Calculated properties

A (100) thin film of WO2 (thickness ~10 Å, S replacing the outermost O atoms) was studied in PBE, where its N(E) within ~0.2 eV of E_F equals 0.341 states/eV per atom.

Within HSE06, the LiAlS2(11-20) surface [R3m] (film thickness 11.3 Å) is found to have a computed band-gap energy of 3.22 eV.